Mg$_{2}$RhIn$_{2}$ [I4/mmm, tetragonal] by r²SCAN => net magnetic moment μ 0.00 μ_B/atom
Sr$_{3}$Pd$_{2}$O$_{5}$ [Immm, orthorhombic] by r²SCAN+rVV10, for the best-conducting or the mean polarisation => ħω at interband Im ε = 1 (best-conducting or mean polarization) 1.57 eV
Th$_{2}$Zn [I4/mcm, tetragonal] by LDA => E$_{form}$ -0.13 eV per atom
Ba$_{2}$ZnSi$_{2}$O$_{7}$ [C2/c, monoclinic] by r²SCAN+rVV10 => computed lowest direct bandgap 4.87 eV
SrLa$_{3}$Cd$_{2}$ [P4/mmm, tetragonal] by PBEsol => E$_{form}$ -0.21 eV per atom
TlSbSe$_{2}$ [R-3m, rhombohedral] by r²SCAN+rVV10 => mass per unit volume 7.13 g cm⁻³, energy of cohesion 3.02 eV per atom, density of states at the Fermi level 0.002 per eV per atom
Sn$_{3}$NBr$_{3}$ [P-6, hexagonal] by DD-RSH-CAM with spin-orbit coupling => computed bandgap energy 3.51 eV
Ca2Al5Si [P4/mmm] by PBEsol => mass per unit volume 2.69 g cm⁻³, density of states at the Fermi level 0.41 per eV per atom
SiB$_{2}$N$_{3}$ [Imm2, orthorhombic] by G₀W₀@r²SCAN => G0W0-corrected r2SCAN minimum direct band gap 5.73 eV, E$_{g}$,dir − E$_{g}$ (G0W0 on r2SCAN) 0.73 eV
λ-tantala [Pbam, orthorhombic] by r²SCAN+rVV10 (remark: without LO-TO splitting) => maximum zone-center phonon frequency (no LO-TO splitting) 881 cm-1
Mg3Ga4S9 [P-3m1] by r²SCAN+rVV10 => conduction-band density of states effective mass 0.25 m₀, minimum directional electron effective mass 0.20 m₀, effective electron mass m$_{n}$* in the direction of largest mass 0.58 m₀, vertical energy gap from the conduction band edge to the next band up 0.28 eV, hole density-of-states effective mass 4.87 m₀, effective hole mass m$_{h}$* along the direction of smallest mass 1.56 m₀
lutetium oxyiodide (LuOI) [P4/nmm, tetragonal] by r²SCAN => ε$_{∞}$ (r2SCAN) 4.61